## Ge-doped MgZnO2 (Pmc2₁) with 3.12% of the Zn sites replaced by Ge (6.6×10²⁰ cm⁻³), chemically ordered alloy, neutral supercell dopants, host r2SCAN lattice constants, m site symmetry, SOC neglected
TASK on r²SCAN geometries results
remark: not checked against measurements; another form is close in energy, and other methods may prefer it
theoretical mean energy of the lowest impurity band in the gap (above the valence band edge): 0.12 eV
theoretical bottom of the lowest impurity band in the gap (above the valence band edge): 0.01 eV
theoretical top of the lowest impurity band in the gap (above the valence band edge): 0.19 eV
filling of the lowest impurity band in the gap: 100 %
share on Ge of the lowest impurity band in the gap: 3 %
share on Ge's neighbors of the lowest impurity band in the gap: 16 %

## Pb-doped 3C-SiC (F-43m) with 3.12% of the C sites substituted (1.5×10²¹ cm⁻³), periodically repeated neutral dopants, lattice constants fixed at the undoped r2SCAN values, no SOC
TASK on r²SCAN geometries results
remark: not checked against measurements; the valence band edge is ill-defined
theoretical mean energy of the lowest impurity band in the gap (above the valence band edge): 0.74 eV
theoretical bottom of the lowest impurity band in the gap (above the valence band edge): 0.57 eV
theoretical top of the lowest impurity band in the gap (above the valence band edge): 1.30 eV
filling of the lowest impurity band in the gap: 100 %
share on Pb of the lowest impurity band in the gap: 33 %
share on Pb's neighbors of the lowest impurity band in the gap: 22 %

## heavily phosphorus-doped β-Ga2O3 (C2/m) with dopants occupying 8.33% of the gallium sites (3.2×10²¹ atoms/cm³), periodic neutral impurity centers of C_1h symmetry, 4 O in the first coordination shell, pristine r2SCAN lattice vectors, non-SOC calculation
TASK on r²SCAN geometries results
remark: not checked against measurements; another form is close in energy, and other methods may prefer it
theoretical mean energy of the lowest impurity band in the gap (above the valence band edge): 0.12 eV
theoretical bottom of the lowest impurity band in the gap (above the valence band edge): 0.06 eV
theoretical top of the lowest impurity band in the gap (above the valence band edge): 0.16 eV
filling of the lowest impurity band in the gap: 100 %
share on P of the lowest impurity band in the gap: 1 %
share on P's neighbors of the lowest impurity band in the gap: 60 %